We ran r2SCAN+rVV10 on tetragonal rubidium indium antimonide (Rb8In27Sb19) (space group No. 81) and found that its E_f is -0.32 eV/atom.
We ran r2SCAN meta-GGA on CoRuSiP (space group Pmn21) and found that its E_f is -0.57 eV/atom.
We ran r2SCAN meta-GGA on orthorhombic cesium magnesium zinc telluride (Cs2MgZn2Te4) (space group No. 72) and found that its E_f is -0.99 eV/atom.
When WO2 (space group Fm-3m) is calculated with HSE06 hybrid DFT, the E_f is -1.67 eV/atom. Experiment gives WO2 (P21/c) a formation enthalpy of -589.9 kJ/mol (298 K).
When orthorhombic cesium barium phosphide (CsBaP) (space group No. 60) is calculated with r2SCAN+rVV10, the E_f is -0.89 eV/atom.
When Ni5SbTe2 (space group I4/mmm) is calculated with r2SCAN+rVV10, the E_f is -0.19 eV/atom.
We ran r2SCAN meta-GGA on C14 Laves phase DyRe2 and found that its E_f is -0.26 eV/atom.
When triclinic gadolinium gold oxide (Gd3Au5O12) (space group No. 2) is calculated with HSE06 hybrid DFT, the E_f is -1.36 eV/atom.